Simulation summary

At the r²SCAN level, tetragonal BaIn2Al2 in I4/mmm, tetragonal shows a ratio of the second-largest to the largest principal plasma energy of 1, a solar-weighted absorptance of a planar surface of 38 %, a visible light transmittance of a film 200 nm thick of 0.00 %, a Q_LSP (−ε′/ε″) at 555 nm of 0.14, a reflectivity R(λ = 555 nm) of 61 % and a 555 nm reflectivity contrast between light polarizations of 6 points.